* TaMo2 (#139): hybrid DFT (HSE06) mean density of states in a window of roughly ±0.4 eV centred on E_F 0.372 states/eV per atom
* CeRuAsO (101) (#129), 10.8 Å thick layer: DFT (PBEsol) (remark: doubtful) mean density of states in a window of roughly ±0.2 eV centred on E_F 1.554 states/eV per atom
* La2ScAlO6 (#14), calcium at the scandium position, on 1 of 4 sublattice sites: DFT (PBEsol) (remark: doubtful) net spin magnetisation per cell 0.303 μ_B, largest atomic spin magnetic moment 0.027 μ_B
* beta-bismuth tantalate, iridium at the tantalum position (site 1 of 2), on 1 of 4 sublattice sites: hybrid DFT (HSE06) calculated occupied-unoccupied gap 1.567 eV, net spin magnetisation per cell 2 μ_B, largest atomic spin magnetic moment 0.850 μ_B
* Sn7ZnO8 (#38), copper at the tin position (site 2 of 5), on 1 of 14 sublattice sites: PBEsol+D3(BJ) (remark: doubtful: it includes the strain energy of another functional's geometry) substitution energy E_sub 2.66 eV
* NaSrGaF6 (P312), neutral O interstitial, 27-atom cell, from the pure elements: hybrid DFT (HSE06) formation energy E_f 2.62 eV
* Hf2TiGe2 (#127): DFT (LDA) (remark: doubtful: it includes the strain energy of another functional's geometry) E_f -0.76 eV per atom
* GeSi5 (001) (#13), H-passivated thin film, t = 12.3 Å: hybrid DFT (HSE06) (remark: doubtful: the cells may differ in a second way, such as a distortion that only some of them made, so their differences needn't come from the stated change) surface energy referenced to the bulk and molecular H2 0.285 J/m2
* ZrTiC (001) (#12), 10.8 Å thick layer: vdW-DF-cx (remark: doubtful: it includes the strain energy of another functional's geometry) E_surf 2.76 J/m2
* ErRu2Si2 (#139): hybrid DFT (HSE06) calculated bandgap energy 0.00 eV
* La2Ni2SbP (#187), copper at the nickel position (next to 3 Sb), on 1 of 8 sublattice sites: hybrid DFT (HSE06) mean density of states in a window of roughly ±0.4 eV centred on E_F 0.443 states/eV per atom
* TaSi2 (P3212), Mo substituting for Ta, 1 in 9: DFT (r2SCAN) substitution energy E_sub 0.18 eV
* Ti4AuZn (#123): hybrid DFT (HSE06) mean density of states in a window of roughly ±0.2 eV centred on E_F 0.457 states/eV per atom
* NaZr2AsTe2 (11-20) (#166), 4.0 Å thick layer: rMS-RPBEl EA 3.93 eV
* ZrMo3S5Te3 (#156), arsenic at the sulfur position (site 4 of 5), on 1 of 20 sublattice sites: DFT (LDA) (remark: doubtful: it includes the strain energy of another functional's geometry) substitution energy E_sub 2.23 eV
* Pu2Pt (Pnma): optPBE-vdW mean density of states in a window of roughly ±0.4 eV centred on E_F 3.390 states/eV per atom, near-E_F spin polarization 80.24 %, largest atomic spin magnetic moment 5.451 μ_B